Simulation summary

According to SevenNet-l3i5+D3(BJ) (machine-learned potential), the cesium indium selenide CsInSe2 (No. 15) has a formation energy per atom of -0.92 eV per atom.
According to r2SCAN, the barium vanadium oxide Ba3V2O7 (No. 139) has a formation energy per atom of -3.01 eV per atom.
At the SevenNet-0 (machine-learned potential) level, IrMn2Al3 intermetallic (No. 123) shows a formation energy per atom of -0.50 eV per atom.
At the PBEsol level, Au3 Ga3 S3 Se1 Te2 (No. 8) shows a formation energy per atom of -0.16 eV per atom.
At the r2SCAN+rVV10 level, Ti3Pd2PtIn3 intermetallic (No. 189) shows a formation energy per atom of -0.55 eV per atom.
At the AM05 level, TaMoCo3Al3 intermetallic (No. 25) (remark: doubtful: it includes the strain energy of another functional's geometry) shows a formation energy per atom of -0.17 eV per atom.
At the PBEsol level, Ti4Si3O (Cmmm) shows a formation energy per atom of -0.85 eV per atom.
At the PET-MAD-S 1.6 (machine-learned potential) level, C1 Ge3 Pb2 Si2 (No. 35) shows a formation energy per atom of 0.44 eV per atom.
At the RPA@r2SCAN level, RbPbBi intermetallic (No. 186) shows a formation energy per atom of -0.29 eV per atom.
At the r2SCAN+D3(BJ) level, the platinum niobium sulfide PtNb2S6 (No. 2) (ordered P-1 structure) (remark: doubtful: the cell's symmetry or starting geometry may have kept it from a lower structure) shows a formation energy per atom of -0.94 eV per atom.
According to PBEsol, Br1 Cs2 I3 (No. 12) has a formation energy per atom of -1.24 eV per atom.
At the rev-vdW-DF2 level, SnH4 (tin tetrahydride) (No. 217) shows a formation energy per atom of 0.27 eV per atom.
At the PBEsol level, Cd5 S1 Se5 Zn1 (No. 156) shows a formation energy per atom of -0.56 eV per atom.
According to PET-OMat-S (machine-learned potential), the hafnium tantalum tungsten carbide HfTa2WC3 (No. 160) has a formation energy per atom of -0.57 eV per atom.
At the HSE06 level, PdSe (palladium monoselenide) (No. 186) (remark: doubtful: it includes the strain energy of another functional's geometry) shows a formation energy per atom of -0.10 eV per atom.
At the r2SCAN+rVV10 level, Br2 O2 Sn1 Sr1 (No. 99) shows a formation energy per atom of -1.92 eV per atom.
According to HSE06, the calcium thallium gallium nitride Ca2TlGaN2 (No. 99) (remark: doubtful: it includes the strain energy of another functional's geometry) has a formation energy per atom of -0.53 eV per atom.
At the LDA level, ScPt2Zn intermetallic (No. 123) shows a formation energy per atom of -0.97 eV per atom.
At the r2SCAN level, HfZr3Co4Pt4In4 (P-43m) shows a formation energy per atom of -0.67 eV per atom.
At the SevenNet-0 (machine-learned potential) level, PtCo5Ni4 intermetallic (No. 156) shows a formation energy per atom of 0.08 eV per atom.
According to r2SCAN+D3(BJ), ZrSe3 (Cmcm) has a formation energy per atom of -1.24 eV per atom.
According to r2SCAN, C1 Fe2 Ge2 Y1 Zr1 (No. 8) has a formation energy per atom of -0.51 eV per atom.
At the HSE06 level, CoCu2Ti4 (R-3m) shows a formation energy per atom of 0.14 eV per atom.
According to r2SCAN, Pb6ZnSTe6 (R3m) has a formation energy per atom of -0.47 eV per atom.
At the PBEsol level, Cs2NaInClF5 (I4mm) shows a formation energy per atom of -2.55 eV per atom.
According to LDA, the strontium titanium lead oxide SrTiPb2O6 (No. 216) (remark: doubtful: it includes the strain energy of another functional's geometry) has a formation energy per atom of -2.28 eV per atom.
According to optB88-vdW, Ta2NbGa2 (P4/mbm) (remark: doubtful: it includes the strain energy of another functional's geometry) has a formation energy per atom of -0.26 eV per atom.
According to PBEsol, Ag8Cu intermetallic (No. 12) has a formation energy per atom of 0.03 eV per atom.
According to RPA@PBEsol, Ni2In-type Mn2Sn (No. 194) (FM spin arrangement) (remark: doubtful: it includes the strain energy of another functional's geometry) has a formation energy per atom of 0.03 eV per atom.
At the r2SCAN level, vacancy-ordered double perovskite cesium hexachlorostannate(IV) (No. 225) shows a formation energy per atom of -1.78 eV per atom.
According to HSE06, Ti5Al intermetallic (No. 189) (remark: doubtful: it includes the strain energy of another functional's geometry) has a formation energy per atom of -0.17 eV per atom.
At the HSE06 level, AuSnBi intermetallic (No. 107) (remark: doubtful: it includes the strain energy of another functional's geometry) shows a formation energy per atom of 0.06 eV per atom.